When the (001) surface plane of tetragonal spinel copper manganite (terminated by 2 O, with 2 Mn beneath) is calculated with DFT (r2SCAN), the work function is 4.9 eV.
When the (101) surface plane of Ca10Si6F (No. 121) (Si-terminated, with Ca beneath) is calculated with DFT (r2SCAN), the work function is 3.3 eV.
When the (101) surface of AgCuSnTe3 (P21/m) (ending in Sn over Te) is calculated with r²SCAN+rVV10, the work function is 4.7 eV.
We ran DFT (r2SCAN) on the (001) surface plane of Y3C4 (No. 128) (terminated by 4 Y, with C beneath) and found that its work function is 3.1 eV.
When the (10-11) surface plane of La2Rh3Ir (No. 166) (terminated by a half-occupied layer of Rh, with La beneath) is calculated with DFT (r2SCAN), the work function is 2.7 eV.
We ran DFT (r2SCAN) on the (101) surface plane of Ta2Co2AlSb (No. 122) (Co-terminated, with TaSb, Co and TaAl beneath) and found that its work function is 4.1 eV.
We ran DFT (r2SCAN) on the (11-20) surface of Ba2Mg12Sn7 (P-3) (ending in Mg over Sn) and found that its work function is 3.5 eV.
We ran DFT (r2SCAN) on the (100) surface of Ta3Mo3N4 (P4mm) (ending in TaMo2N2 over Ta2MoN2) and found that its work function is 3.9 eV.